DFT (PBEsol) predicts that CaTi2SnO6 [P4/mmm] has a ΔEf of -2.76 eV per atom. DFT-LDA predicts that YLuTa2O8 [P2] has a ΔEf of -3.70 eV per atom. MACE-MPA-0 (machine-learned potential) predicts that Gd2AlGaO6 [Cm] has a ΔEf of -2.89 eV per atom. optB88-vdW gives ordered WSe0.5Te1.5 [P-6m2] (P3m1 configuration, 15% heteroatomic pairs) (remark: doubtful: it includes the strain energy of another functional's geometry) a ΔEf of -0.06 eV per atom. DFT-LDA gives Mg2Ni3Ga [R-3m] a ΔEf of -0.36 eV per atom. DFT-LDA gives EuSi6 [Cmcm] a ΔEf of -0.19 eV per atom. r2SCAN+SOC gives ordered W0.375Mo0.625N [Pmm2] (Pmm2 configuration, 44% heteroatomic pairs) (remark: doubtful: it includes the strain energy of another functional's geometry) a ΔEf of -0.40 eV per atom. vdW-DF predicts that MgCdGe2O6 [R3] (remark: doubtful: it includes the strain energy of another functional's geometry) has a ΔEf of -1.76 eV per atom.